orthorhombic Zn4ThLa in Pmma (2/2 superlattice) was studied in r2SCAN, where its average bond length from La to its 14 closest atoms equals 3.276 Å.